| Formula | Symmetry | Functional | G_VRH [GPa] | Isotropic Young's modulus in the Voigt–Reuss–Hill (VRH) scheme [GPa] | C11 [GPa] | C12 [GPa] | C13 [GPa] | C33 [GPa] |
|---|---|---|---|---|---|---|---|---|
| hexagonal LuCo3Ag2 | #191 | PET-OMat-S (machine-learned potential) | 53.95 | 140.9 | 204.2 | 93.57 | 65.89 | 229.6 |